DFT results

With r²SCAN, we obtain for the recoil ejection of AlH from the surface of initially adsorbate-free Al(111) slab with H added at an areal density of 4.8 nm⁻² (kick away from the surface along its normal, on AlH as a whole, 3 Al-Al and 2 Al-H anchoring bonds, Al 1.49 Å below the topmost atom, 0.83 nm² cell, 0 K) a mean length of its Al-Al bonds to the surface (before the kick) of 2.71 Å, a mean length of its Al-H bonds to the surface (before the kick) of 1.70 Å, a Al-H bond length within the group (before the kick) of 1.58 Å, a total Bader charge of the group (before the kick) of 1.00 e, a Bader charge of the kicked Al (before the kick) of 1.67 e and a mean Bader charge of the Al bonded to it (before the kick) of 0.31 e.